DFT results

Compound, Case, Theory, Remark, "Average O 1s XPS binding-energy shift (initial-state approximation, referenced to the same atoms without the defect) [eV]"
amorphous InGaZnO4 of low density (5.53 g/cm³), "19 O atoms (those within 4 Å of the defect) at an O vacancy holding one H (charge +1; as H on metal; the missing O was bonded to 3 Ga and 1 Zn; nearest metals Ga at 2.1 Å, Zn at 2.2 Å, Ga at 2.4 Å, Ga at 2.5 Å and Ga at 3.1 Å)", r2SCAN meta-GGA, "not checked against measurements; a learned potential made the glass; the structure isn't a minimum in HSE06; without the cell's charged background, about 0.2 eV higher per unit of positive charge", 0.27